DFT results

Task: estimate the GGA-PBEsol result for TaNbMoRh [P4mm].
Answer: elastic Debye temperature 343.8 K